Task: estimate the DFT-HSE06 result for Nb12WO33 in C2.
Answer: shortest bond length from Nb to its first coordination sphere 1.772 Å and largest Nb–ligand distance in the first coordination shell 2.282 Å

Task: estimate the DFT-r2SCAN result for ordered Nb$_3$In$_{0.5}$Ga$_{0.5}$ in Pm$\bar{3}$ (+2.4% uniaxial strain along [111], other dimensions held) (remark: doubtful: the cells may differ in a second way, such as a distortion that only some of them made, so their differences needn't come from the stated change).
Answer: shortest bond length from Nb to its first coordination sphere 2.567 Å and largest Nb–ligand distance in the first coordination shell 3.298 Å